Simulation summary

formula	symmetry	case	theory	remark	ionization potential [eV]	experiment
boron nitride	#42	atomically thin sheet, 4 ML	optB88-vdW	-	5.94	-
(11-20) Cd2 I1 P1 surface	#156	4.3-Å-thick slab	r²SCAN	-	5.82	-
(11-20) Ge1 Se1 Sn2 Te2 surface	#156	4.3-Å-thick slab	GGA-PBEsol	-	4.64	-
Hf1 S1 Se1	-	atomically thin sheet	HSE	doubtful	6.18	-
Bi2Te3	R-3m	sheet, 2 layers	r2SCAN+rVV10	-	5.28	Bi2Te3 (R-3m): ionisation energy 5.3 eV (photoemission threshold)
(11-20) hexagonal diamond silicon surface	#194	H-passivated thin film, t = 7.7 Å	GGA-PBE	-	4.93	-
Mo1 Se1 Te1	#160	atomically thin sheet, 3 ML	PBE+D3(BJ)	doubtful	3.52	-
(100) As2 Ga3 Sb1 surface	#5	12.4-Å-thick slab	PW91	-	4.66	-
(001) monoclinic zirconia surface	-	10.4-Å-thick slab	GGA-PBE	-	6.99	-
(100) Ag2 Ge1 S3 surface	#36	17.5-Å-thick slab	HSE06@PBE	-	6.32	-
thenardite (Na2SO4)	Fddd	(010) surface, 9.8 Å film	HSE03	-	7.72	-
(0001) beta-silicon nitride surface	-	5.8-Å-thick slab	GGA-PBEsol	-	6.23	-
S1 Se3 Sn1 Zr1	#8	atomically thin sheet, 2 ML	LDA	doubtful	6.10	-
Bi1 In1 Sb4 Se6 Te3	-	atomically thin sheet	HSE	doubtful	5.74	-
Ge1 Sb2 Se2 Te2	-	neutral point defect Te(Se) (3-fold site) in a sheet, calculated in a cell of 28 atoms	RPBE	doubtful	5.45	-
α-tin monoxide	-	atomically thin sheet, 2 ML	PBEsol+D3	-	4.44	SnO (P4/nmm): ionisation energy 4.65 eV (film, p-type, measured in air, photoelectron spectroscopy in air)
karrooite (magnesium dititanate)	#63	(001)-oriented surface, 5.0-Å-thick slab	LDA+U	-	6.07	-
GaAl2N3	P-3m1	(11-20) surface, 8.7 Å film	GGA-PBEsol	-	4.69	-
(110) C1 Si2 surface	#74	5.1-Å-thick slab	GGA-PBEsol	-	4.27	-
(11-20) Cl2 Cu1 Na1 surface	#156	4.1-Å-thick slab	HSE	-	5.69	-
BaSrO2	P4/mmm	(110) surface, 8.2 Å film	optB88-vdW	-	3.35	-
Ga1 In1 Se2	#160	atomically thin sheet, 2 ML	r2SCAN+D3(BJ)	doubtful	6.06	-
(11-20) As1 Cd1 P1 Sn1 surface	#160	8.5-Å-thick slab	GGA-PBEsol	-	4.93	-
rock-salt YN	Fm-3m	(001) surface, 7.3 Å film	HSE06@PBE	-	3.89	-